Calculated properties

| Crystal | Symmetry | System | Theory | Remark | Formation energy from the elements [eV atom⁻¹] |
|---|---|---|---|---|---|
| Hf2ZrTiS8 | C2/m | - | PBE+D3(BJ) | - | -1.60 |
| SnGe | R-3m | - | DFT-PBEsol | doubtful: it includes the strain energy of another functional's geometry | 0.04 |
| InSbSe<sub>3</sub> | R3m | nanosheet, 1L nanosheet | MACE-MPA-0+D3(BJ) (machine-learned potential) | - | -0.37 |
| ordered BiSbSe<sub>0.5</sub>S<sub>0.5</sub>Te<sub>2</sub> | Cm | - | optB88-vdW | doubtful: it includes the strain energy of another functional's geometry | -0.21 |
| manganese aluminum arsenide (Mn<sub>2</sub>AlAs) | P2<sub>1</sub> | - | SevenNet-0 (machine-learned potential) | - | -0.26 |
| Mo3S4Se2 | Cm | sheet, 1 layer | PET-OMAD-S+D3(BJ) (machine-learned potential) | - | -0.80 |
| intermetallic Ti<sub>3</sub>W<sub>3</sub>Ir<sub>2</sub> | Pmm2 | - | DFT-r2SCAN | - | -0.45 |
| ordered Sc<sub>0.8</sub>Al<sub>0.1</sub>Ga<sub>0.1</sub>N | R-3m | - | DFT-PBE | - | -1.62 |
| ordered InTe<sub>0.25</sub>Se<sub>0.25</sub>S<sub>0.5</sub> | P3m1 | - | DFT (LDA) | - | -0.47 |
| intermetallic TiRuNiAl | P4mm | - | SevenNet-l3i5 (machine-learned potential) | - | -0.64 |
| ordered Mg<sub>0.75</sub>Zn<sub>0.25</sub>S<sub>0.5</sub>Se<sub>0.5</sub> | Fmm2 | - | LAK | doubtful: it includes the strain energy of another functional's geometry | -1.40 |
| TaSnS<sub>3</sub>Se | Pm | - | MACE-MPA-0 (machine-learned potential) | doubtful: it includes the strain energy of another functional's geometry | -0.64 |
| 1T-NbSe2 | P-3m1 | - | PBE+D3(BJ) | - | -0.83 |
| sodium zinc oxide (Na<sub>2</sub>Zn<sub>2</sub>O<sub>3</sub>) | P4<sub>3</sub>2<sub>1</sub>2 | - | PBEsol+D3(BJ) | doubtful: it includes the strain energy of another functional's geometry | -1.63 |
| Pb<sub>3</sub>SSe<sub>2</sub> | Immm | - | DFT (LDA) | doubtful: it includes the strain energy of another functional's geometry | -0.55 |
| SnSi<sub>2</sub>CGe<sub>2</sub> | Cm | - | DFT (LDA) | doubtful: it includes the strain energy of another functional's geometry | 0.29 |